DFT results

Task: estimate the vdW-DF-C09 result for CsRb$_{3}$OBr$_{2}$ (Immm, orthorhombic) (remark: doubtful: it includes the strain energy of another functional's geometry).
Answer: mixing enthalpy with respect to I4/mmm Rb$_{4}$OBr$_{2}$ and I4/mmm Cs$_{4}$OBr$_{2}$ 20.50 meV/atom

Task: estimate the DFT-PBEsol result for Ba$_{4}$PdCuZn$_{2}$ (P$\bar{6}$m2, hexagonal).
Answer: D(E) averaged from about 0.2 eV below to about 0.2 eV above E$_{F}$ 0.830 states/eV per atom, arithmetic mean of the Voigt and Reuss shear moduli 7.00 GPa, E$_{Hill}$ 18.56 GPa, c$_{11}$ 39.05 GPa, c$_{12}$ 23.61 GPa and c$_{13}$ 7.01 GPa